DFT results

amorphous phase of In-Ga-Zn-O with 2:1:1 cation stoichiometry, Zn atom (bonded to 4 O; 2.45 Å from the defect) at interstitial H (charge -1; as H on metal; nearest metals In at 1.7 Å, In at 2.1 Å, Zn at 2.5 Å, In at 3.2 Å and In at 3.4 Å)
functional: DFT-r2SCAN
remark: not checked against measurements; a learned potential made the glass; usually not the lowest form at this charge; includes a lasting rearrangement of the glass; without the cell's charged background, about 0.2 eV higher per unit of positive charge; with the core hole its sign may differ
initial-state Zn 1s binding-energy shift (relative to its element's mean in the defect-free film): -0.53 eV
initial-state Zn 1s binding-energy shift (relative to the same atom without the defect): -0.04 eV

amorphous InGaZnO4 of low density (5.53 g/cm³), Zn atom (bonded to 4 O; to 3 O without the defect; 2.94 Å from the defect) at interstitial H (charge -1; as H on metal; nearest metals In at 1.8 Å, In at 2.1 Å, Zn at 2.9 Å, In at 3.4 Å and In at 3.5 Å)
functional: DFT-r2SCAN
remark: not checked against measurements; a learned potential made the glass; usually not the lowest form at this charge; without the cell's charged background, about 0.2 eV higher per unit of positive charge; with the core hole its sign may differ
initial-state Zn 1s binding-energy shift (relative to its element's mean in the defect-free film): 0.17 eV
initial-state Zn 1s binding-energy shift (relative to the same atom without the defect): -0.19 eV

amorphous Ga-Zn-O with Ga:Zn = 1:5, Zn atom (bonded to 3 O and 1 H; to 3 O without the defect; 1.78 Å from the defect) at interstitial H (charge -1; as H on metal; nearest metals Zn at 1.6 Å, Zn at 1.8 Å, Zn at 1.9 Å, Zn at 3.3 Å and Zn at 3.4 Å)
functional: DFT-r2SCAN
remark: not checked against measurements; a learned potential made the glass; usually not the lowest form at this charge; without the cell's charged background, about 0.2 eV higher per unit of positive charge; with the core hole its sign may differ
initial-state Zn 1s binding-energy shift (relative to its element's mean in the defect-free film): 0.53 eV
initial-state Zn 1s binding-energy shift (relative to the same atom without the defect): -0.58 eV

amorphous In-Zn oxide (In:Zn = 1:1), Zn atom (bonded to 3 O and 1 H; to 4 O without the defect; 1.78 Å from the defect) at an O vacancy holding one H (charge -1; as H on metal; the missing O was bonded to 2 In and 1 Zn; nearest metals In at 1.6 Å, In at 1.8 Å, Zn at 2.3 Å, In at 3.2 Å and In at 3.3 Å)
functional: DFT-r2SCAN
remark: not checked against measurements; a learned potential made the glass; the structure isn't a minimum in HSE06; it may ionize in a larger cell; metals trap two of the electrons, and in HSE06 such forms are almost never as stable as charge +1; without the cell's charged background, about 0.2 eV higher per unit of positive charge; with the core hole its sign may differ
initial-state Zn 1s binding-energy shift (relative to its element's mean in the defect-free film): 0.01 eV
initial-state Zn 1s binding-energy shift (relative to the same atom without the defect): 0.15 eV